formula, space group, case, method, remark, result
NiTaP₂, P6₃/mmc, -, SevenNet-l3i5 (machine-learned potential), -, lowest optical phonon at the zone centre (negative if imaginary) 77.97 cm⁻¹
AgLiHgSiS4, I-4, on the lattice of AgLiHgSiSe4, HSE06, -, mean distance to the nearest neighbour 2.361 Å; mean distance from the S site to its 4 nearest neighbours 2.549 Å
CaFeF₆, R-3, -, SOGGA11, "doubtful: the average over energy may be far from the value at the Fermi level itself, and can even change the other way", density of states within about 0.2 eV of the Fermi level 1.000 states/eV per atom
Y2S2Te, P-3m1, -, PBEsol, -, elastic Debye temperature 259.0 K
chalcopyrite GaAlP₂, -, -, PET-OMat-S (machine-learned potential), -, volume 20.9 Å³ per atom
Fe₂Ge, P6₃/mmc, -, PBEsol, without LO-TO splitting, highest zone-center phonon 301 cm⁻¹
LaFeMoC₂, I-4m2, -, LDA, doubtful: it includes the strain energy of another functional's geometry, energy of mixing from LaFe2C2 and LaMo2C2 in the I4/mmm structure 57.63 meV/atom
magnesium metavanadate (MgV₂O₆), C2/m, +1.6% (001) biaxial strain, PBEsol, doubtful: this method may have relaxed the cell to another structure than the given one, static dielectric constant 12.5